Formula, Case, Functional, Remark, Result
reconstructed variant of F-bearing amorphous Al₂O₃, "one impact of a neutral 50 eV Ar atom, normally incident, aimed 0.41 Å from Al at depth 1.6 Å and 1.94 Å from O at depth 0.8 Å, substrate temperature 0 K, depths relative to the highest substrate atom, negative above it", r2SCAN molecular dynamics, "one trajectory, not a mean; a learned potential made the glass", kinetic energy of the slab (at 0.8 fs) 0.00 eV; kinetic energy of the slab (at 5 fs) 0.00 eV; kinetic energy of the slab (at 9.2 fs) 0.01 eV; kinetic energy of the slab (at 13.4 fs) 0.10 eV; kinetic energy of the slab (at 18.7 fs) 5.77 eV; kinetic energy of the slab (at 19.6 fs) 10.42 eV
Si(100)-(2×1) with F-saturated dimers (1 F on each dimer Si), "one impact of a neutral 25 eV Xe atom, θi = 0°, b = 1.31 Å from Si at −2.5 Å and 0.63 Å from Si at −3.9 Å relative to the top, T_slab = 0 K, depth positive below the host's top atom and negative above", r2SCAN molecular dynamics, "one trajectory, not a mean", kinetic energy of the slab (at 1.3 fs) 0.00 eV; kinetic energy of the slab (at 11.6 fs) 0.00 eV; kinetic energy of the slab (at 22.3 fs) 0.01 eV; kinetic energy of the slab (at 33.2 fs) 0.20 eV; kinetic energy of the slab (at 44.5 fs) 1.11 eV; kinetic energy of the slab (at 55.9 fs) 1.95 eV
rearranged form of bare β-Si3N4(0001), "one impact of a neutral 25 eV Ar atom, incident along the normal, aimed at a point 0.1 Å from the highest atom, which is N, on a line that passes 0.10 Å from N at the top and 1.47 Å from Si 0.6 Å below the top, slab at 0 K, depths below the host's highest atom, negative above it", r2SCAN molecular dynamics, "one trajectory, not a mean", kinetic energy of the slab (at 359.7 fs) 2.78 eV; kinetic energy of the slab (at 526.2 fs) 3.37 eV
bare Ru(0001), "one impact of a neutral 35 eV Ar atom, incident along the normal, aimed at a point 0.1 Å from the middle of the widest gap between the top atoms, on a line that passes 1.46 Å from Ru at the top and 1.58 Å from Ru at the top, slab at 0 K, depths below the host's highest atom, negative above it", r2SCAN molecular dynamics, "one trajectory, not a mean", kinetic energy of the slab (at 614.5 fs) 4.69 eV
bare Cu(111), "one impact of a neutral 25 eV Xe atom, incident along the normal, aimed at a point 0.1 Å from the highest Cu atom, on a line that passes 0.10 Å from Cu at the top and 1.36 Å from Cu 2.1 Å below the top, slab at 0 K, depths below the host's highest atom, negative above it", r2SCAN molecular dynamics, "one trajectory, not a mean", kinetic energy of the slab (at 64.8 fs) 12.92 eV; kinetic energy of the slab (at 105 fs) 11.77 eV; kinetic energy of the slab (at 236.6 fs) 4.89 eV; kinetic energy of the slab (at 356.1 fs) 5.71 eV; kinetic energy of the slab (at 430.3 fs) 6.37 eV; kinetic energy of the slab (at 538 fs) 3.79 eV
a-SiO₂ surface model carrying 1.4 free OH per square nanometre, "one impact of a neutral 25 eV H atom, normally incident, aimed 0.34 Å from O at depth 0.6 Å and 1.46 Å from Si at depth 1.2 Å, substrate temperature 0 K, depths relative to the highest substrate atom, negative above it", r2SCAN molecular dynamics, "one trajectory, not a mean; a learned potential made the glass", kinetic energy of the slab (at 88.9 fs) 2.06 eV
(100) face of TiN with no adsorbed species, "one impact of a neutral 25 eV F atom, normal incidence, aim offset 0.1 Å from the highest Ti atom, miss distances 0.10 Å from Ti at 0.2 Å depth and 0.10 Å from N at 2.2 Å depth, slab 0 K, depth below the host's highest atom, negative above", r2SCAN molecular dynamics, "one trajectory, not a mean", kinetic energy of the slab (at 0.5 fs) 0.00 eV; kinetic energy of the slab (at 4.2 fs) 0.03 eV; kinetic energy of the slab (at 7.9 fs) 0.14 eV; kinetic energy of the slab (at 12.5 fs) 1.69 eV; kinetic energy of the slab (at 13.3 fs) 4.20 eV; kinetic energy of the slab (at 21.5 fs) 14.47 eV